DFT results

With HSE, we obtain for the (001) face of CsHS2O7 (#2) (film 8.6 angstroms in thickness) a calculated band-gap energy of 6.95 eV.
Calculations on the (100) surface of YPdBi2 (P4/nmm) (9.2 Å film) with r²SCAN (remark: doubtful) yield a DOS near E_F (about ±0.2 eV) of 0.481 states/eV per atom.
With LDA, we obtain for Sb3Se4 (#166) a DOS near E_F (about ±0.4 eV) of 0.399 states/eV per atom.
With HSE, we obtain for Ag on the Zn site (AgZn) in Rh2ZnSn4 intermetallic (#166) (1 in every 4 substituted) a DOS near E_F (about ±0.4 eV) of 0.327 states/eV per atom.
Calculations on a neutral K monovacancy (VK) in CsKNaP (cesium potassium sodium phosphide) (#164) (cell size N_atoms = 32) with mBEEF yield a cell spin magnetic moment of 1 Bohr magnetons and a highest spin moment of any atom of 0.167 Bohr magnetons.
With MS-B86bl, we obtain for Se on the P site (SeP) (next to 3 Fe and 6 Ti) in TiFeP (titanium iron phosphide) (#189) (1 in every 9 substituted) a DOS near E_F (about ±0.4 eV) of 0.653 states/eV per atom.
Calculations on Cl substituting for O in Cs3TeO3F3 (R3) (1 in 9) with r²SCAN+D3(BJ)-ATM (remark: doubtful: it includes the strain energy of another functional's geometry) yield an energy of substitution of 0.87 eV.
Calculations on the (010) face of NbRu2NiAl2 intermetallic (#38) (film 6.3 angstroms in thickness) with vdW-DF3-opt1 (remark: doubtful: it includes the strain energy of another functional's geometry) yield a surface energy σ of 2.32 J m⁻².
Calculations on Sn on the Mg site (SnMg) (next to 4 Mg and 12 Zn) in Mg3TiZn8 intermetallic (#156) (1 in every 9 substituted) with r²SCAN+SOC yield a DOS near E_F (about ±0.4 eV) of 0.471 states/eV per atom.
Calculations on the (11-20) face of Nb4GaC2P (#187) (film 6.4 angstroms in thickness) with GGA-PBEsol yield a surface energy σ of 2.74 J m⁻².
With LDA, we obtain for a neutral H interstitial in KBaCoH6 (F-43m) (36-atom cell) (remark: doubtful: the moment doesn't fit the electron count, so bands are partly filled on this k-mesh) a cell spin magnetic moment of 0.525 Bohr magnetons and a highest spin moment of any atom of 0.246 Bohr magnetons.
Calculations on a neutral H vacancy (site 1 of 3) in Be2H3BO5 (P1) (33-atom cell) with r²SCAN+D3(BJ) (remark: doubtful: the result may have an error that comes from the set-up or the analysis) yield a highest spin moment of any atom of 0.292 Bohr magnetons.